Computed values

GaTeBr (010) surface [#58]
functional: r2SCAN+rVV10
E$_{vac}$ − E$_{VBM}$: 6.6 eV

zircon gadolinium orthovanadate (100) surface
functional: r2SCAN
E$_{vac}$ − E$_{VBM}$: 7.5 eV

TiSn$_{9}$O$_{20}$ (10-1) surface [#12]
functional: r2SCAN
E$_{vac}$ − E$_{VBM}$: 7.7 eV

molybdenum sulfoselenide (MoSeS) [#164], (0001) facet
functional: r2SCAN+D4
E$_{vac}$ − E$_{VBM}$: 6.0 eV

Cs$_{2}$PbTe$_{4}$ (100) surface [#62]
functional: r2SCAN+rVV10
E$_{vac}$ − E$_{VBM}$: 4.0 eV

wurtzite zinc monoselenide (11-20) surface [#186]
functional: r2SCAN
E$_{vac}$ − E$_{VBM}$: 6.0 eV
experiment: ZnSe (F-43m): ionisation energy = 6.82 eV (vacuum-cleaved surface)

Ni$_{2}$Cr$_{2}$Ge$_{2}$O$_{9}$ (01-12) surface [#165]
functional: r2SCAN+U
E$_{vac}$ − E$_{VBM}$: 5.9 eV

Sr2Sn [Pnma], (001) surface
functional: r2SCAN+rVV10
E$_{vac}$ − E$_{VBM}$: 2.6 eV

Ge$_{4}$WO$_{11}$ (100) surface [#2]
functional: r2SCAN
E$_{vac}$ − E$_{VBM}$: 8.5 eV

wurtzite aluminium arsenide (10-10) surface [#186]
functional: r2SCAN+rVV10
E$_{vac}$ − E$_{VBM}$: 5.6 eV
experiment: AlAs (F-43m): ionisation energy = 6 eV

Ca$_{4}$LaBiTa$_{2}$O$_{12}$ (001) surface [#4]
functional: r2SCAN
E$_{vac}$ − E$_{VBM}$: 4.8 eV

wurtzite cadmium(II) telluride (11-20) surface
functional: r2SCAN
E$_{vac}$ − E$_{VBM}$: 5.6 eV
experiment: CdTe (F-43m): ionisation energy = 5.8 eV

zirconium titanate (ZrTiO$_{4}$) [#13], (010) facet
functional: r2SCAN
E$_{vac}$ − E$_{VBM}$: 8.3 eV

MnGeO$_{4}$ (010) surface [#65]
functional: r2SCAN+U
E$_{vac}$ − E$_{VBM}$: 7.5 eV

Re$_{4}$AsS$_{8}$Br$_{2}$ (001) surface [#2]
functional: r2SCAN+rVV10
E$_{vac}$ − E$_{VBM}$: 6.1 eV

HgMo3Se6 [C2/m], (001) surface
functional: r2SCAN+rVV10
E$_{vac}$ − E$_{VBM}$: 5.3 eV

barium manganese trioxide (BaMnO$_{3}$) [#62], (011) facet
functional: r2SCAN
E$_{vac}$ − E$_{VBM}$: 4.3 eV